a-In-Zn-O (cation ratio In:Zn = 5:1), O vacancy with one H 2.3 Å away (charge 0; as H on metal; the missing O was bonded to 3 In; the metals nearest to the vacant site are In at 1.9 Å, In at 2.1 Å, In at 2.2 Å, In at 2.9 Å and In at 3.3 Å)
functional: HSE06
remark: not checked against measurements; a learned potential made the glass; it may ionize in a larger cell
E(q) − [E(q+1) + E(q−1)]/2 (positive means charge state q is never stable): 1.05 eV

a-In-Ga-O (cation ratio In:Ga = 1:5), O vacancy (charge +1; the missing O was bonded to 3 Ga; nearest metals Ga at 1.8 Å, Ga at 2.2 Å, Ga at 2.2 Å, Ga at 2.7 Å and Ga at 3.4 Å)
functional: HSE06
remark: not checked against measurements; a learned potential made the glass
E(q) − [E(q+1) + E(q−1)]/2 (positive means charge state q is never stable): 1.31 eV